PBEsol on HSE06 geometries predicts that As on the Al site (AsAl) in aluminum nitride (AlN) (charge -3, spin 1/2, about C1 symmetry, nucleus: Al with 4 N at 1.84 to 1.92 Å, 2.73 Å from the atom with the most spin) (remark: this charge is never the stable one; the isotropic part lacks core polarization) has a ²⁷Al Fermi contact coupling A_iso of -2.78 MHz and a b(²⁷Al) = (A∥ − A_iso)/2 of 1.27 MHz.